| compound | system | theory | remark | result |
|---|---|---|---|---|
| polar o-phase (Pca21) HfO2 (111) film with 5 layers of metal ions and vacuum on both sides | polar axis c, with 1 × (O replaced by 2 F) on each face per 45 Å² cell | r2SCAN+rVV10 | not checked against measurements | total energy of the corresponding bulk phase relative to the bulk m-phase (P21/c) 44.8 meV per cation; vacuum-level shift on going from the negatively to the positively polarised face -2.34 eV; ionisation potential shift relative to the clean slab (measured from the bulk valence band maximum, averaged over the two faces) 0.57 eV |
| unsupported (112) nanosheet comprising 8 cationic layers of t-ZrO2 (P42/nmc) | indexed on a 3.6 × 3.6 × 5.2 Å cell, with 1 HF taken up on each face per 37 Å² cell | one-shot HSE06 on r2SCAN+rVV10 orbitals and geometries | not checked against measurements | total energy of the corresponding bulk phase relative to the bulk m-phase (P21/c) 96.6 meV per cation |
| polar o-phase (Pca21) Hf0.5Zr0.5O2 (111) film with 5 layers of metal ions and vacuum on both sides | polar axis c, Hf and Zr in alternate planes, in-plane lattice relaxed, with areas as cut, bare | PBEsol on r2SCAN+rVV10 geometries | not checked against measurements | total energy of the corresponding bulk phase relative to the bulk m-phase (P21/c) 55.2 meV per cation; vacuum-level shift on going from the negatively to the positively polarised face -1.91 eV |